Crystal & Space group & Case & Method & Result \\
\hline
Sr2Zn3O5 & Immm & interstitial O & r²SCAN & volume change on inserting one O atom 5.7 Å3; net cell magnetic moment change ΔM for one added O atom 0.00 μB \\
Nb11VB12 & Pm & interstitial O & r²SCAN & volume change on inserting one O atom 7.2 Å3; net cell magnetic moment change ΔM for one added O atom 0.00 μB \\
brownmillerite Sr$_2$Fe$_2$O$_5$ & Ima2, no. 46 & O self-interstitial & r2SCAN+U & volume change on inserting one O atom -6.7 Å3; net cell magnetic moment change ΔM for one added O atom 1.7 μB; magnitude of the relaxation volume of a single O interstitial 6.7 Å3 \\
BaSr$_{11}$Fe$_8$O$_{24}$ & C2/m, no. 12 & O self-interstitial & r²SCAN & volume change on inserting one O atom -0.8 Å3; net cell magnetic moment change ΔM for one added O atom 1 μB; magnitude of the relaxation volume of a single O interstitial 0.8 Å3 \\
Ruddlesden-Popper Sr$_3$Fe$_2$O$_6$ & - & O self-interstitial & r2SCAN+U & volume change on inserting one O atom 1.2 Å3; net cell magnetic moment change ΔM for one added O atom 0.91 μB \\